{"compound": "VCo3Ni2", "space_group": "C2/m", "method": "r²SCAN", "remark": "doubtful", "magnetic moment [μB/atom]": 0.7}
{"compound": "Mg6Pd2Cu", "space_group": "P-3m1", "method": "PBEsol", "lowest optical phonon at the zone centre (negative if imaginary) [cm⁻¹]": 45.00}
{"compound": "F6 Ga1 Y1", "space_group": "Fm-3m", "system": "Lu on the Y site (Lu_Y), substitution level 1/8", "method": "HSE06", "theoretical widest gap near the Fermi level [eV]": 8.960, "theoretical gap between filled and empty levels [eV]": 8.960}
{"compound": "Ge2 Ni1 Y1 Zn1", "space_group": "I-4m2", "system": "Hf on the Y site (Hf_Y), substitution level 1/5", "method": "BEEF-vdW", "remark": "doubtful: it includes the strain energy of another functional's geometry", "substitution energy [eV]": 1.8}
{"compound": "ordered In0.5Ga1.5NAs", "space_group": "P3m1", "system": "(11-20) face, film thickness 5.4 Å", "method": "PBEsol", "mean distance to the nearest neighbour [Å]": 2.129, "distance between the film's outermost nuclei [Å]": 4.864, "shortest distance between two atoms [Å]": 1.851}
{"compound": "Ta2GaC MAX phase", "space_group": "P6_3/mmc", "system": "Mo on the Ta site (Mo_Ta), substitution level 1/16", "method": "PBEsol+DMFT", "largest lasting moment of a d shell in the paramagnet [μB]": 0.072, "largest instantaneous moment of a d shell [μB]": 1.744}
{"compound": "V2CuNi5", "space_group": "Cmmm", "method": "r²SCAN", "volume [Å³/atom]": 11}
{"compound": "ordered Cs0.5K0.5OsF6", "space_group": "R-3m", "method": "AM05", "largest spin moment on one atom [μB]": 2.163}
{"compound": "Mg2 Pb3 S4 Se1", "space_group": "R-3m", "system": "(11-20) face, film thickness 4.0 Å", "method": "HSE06", "ionization potential [eV]": 5.8}
{"compound": "Cd1 Cu2 Si1 Te4", "space_group": "Fmm2", "method": "r²SCAN", "volume [Å³/atom]": 28}
{"compound": "fluorite-type NpH2", "method": "r²SCAN", "remark": "not the ground state", "density of states within about 0.2 eV of the Fermi level [states/eV per atom]": 0.985, "mean Fermi velocity [10⁵ m/s]": 1.664, "spin polarisation near the Fermi level [%]": 66.68, "largest spin moment on one atom [μB]": 3.017}
{"compound": "Hf1 Nb1 S8 Sn2", "space_group": "Pm", "method": "MS-PBEl", "density of states within about 0.4 eV of the Fermi level [states/eV per atom]": 0.264}